Calculated properties

[r²SCAN] LiSnGaF6 (P312): theoretical density = 4.348 g/cm³, ⟨dNN⟩ = 1.968 angstrom, cell length a = 5.149 angstrom, c-axis length = 5.147 angstrom, ⟨dNN⟩ (Li site, 6-fold coordination) = 2.014 angstrom
[MS1] Cr3C (Immm): cell volume per atom = 10.1 Å³ per atom
[LDA (VWN)] BaAl2AgSi (I4mm): calculated band gap = 0.00 eV
[LDA] ZnSb2Se (R3m): cell volume per atom = 27.1 Å³ per atom
[PBEsol] LiAuSb2 (C2/m) (remark: doubtful: it relaxed to a cell whose proportions differ from the given one's by over 8%): cell volume per atom = 21.5 Å³ per atom
[r²SCAN] Mg3CdSSeTe2 (Cm): frequency of the lowest Γ-point optical mode (negative values denote imaginary frequencies) = 57.53 cm-1
[HSEsol] 3R-NbS2, under biaxial strain of +1% in the (0001) plane: density of states N(E) averaged over approximately EF ± 0.2 eV = 0.772 states/eV per atom, avg. Fermi velocity vF = 2.657 10⁵ m/s
[PBEsol] Sn2MnTe4 (C2/m): polycrystalline longitudinal sound velocity = 2.806 km/s, polycrystalline transverse sound velocity = 1.294 km/s, elastic-constant Debye temperature TD = 141.4 K
[r²SCAN] In3Al2P2Sb3 (R3m), under biaxial strain of -1.5% in the (0001) plane (remark: without LO-TO splitting): highest phonon wavenumber at q = 0 (without LO–TO splitting) = 425 cm-1
[WC] Cu2ZnSnSe2S2 (Cmm2): cell volume per atom = 21.5 Å³ per atom
[HSE06] Sr2ZrSnO6 (Pm): calculated band gap = 4.49 eV
[evGW0@r2SCAN] LiLa2CuO2S2 (P-4m2), +1.6% (100) biaxial strain, out-of-plane dimension fixed: calculated smallest direct gap = 3.581 eV